DFT results

compound, system, theory, remark, result
adsorbed ruthenium cluster of 3 atoms on clean distorted cubic TaN(100), lowest-energy flat-lying configuration, GGA-PBEsol, "a soft, vacancy-free slab, unlike the real crystal", shortest Ru-Ru bond length in the cluster 2.59 Å; closest contact with a surface N atom 1.91 Å; Q_Bader of the cluster -0.94 e; net Hirshfeld spin moment of the cluster 0.0 μ_B; cluster adhesion energy referenced to the unrelaxed gas-phase cluster in its supported shape (positive means bound) 12.49 eV
"3-atom ruthenium cluster on the (110) surface of silicon, each top Si atom capped by one H", "lowest energy found, reactions with the surface allowed", r2SCAN+rVV10, "it reacts with the surface, and a lower structure may well be missing", shortest Ru-Ru bond length in the cluster 2.77 Å; closest contact with a surface H atom 1.57 Å; net Hirshfeld spin moment of the cluster 0.0 μ_B; cluster adhesion energy referenced to the unrelaxed gas-phase cluster in its supported shape (positive means bound) 12.38 eV